Calculated properties

Crystal; Space group; Method; K0 [GPa]
MgZnTeSe; R3m; r²SCAN+rVV10; 51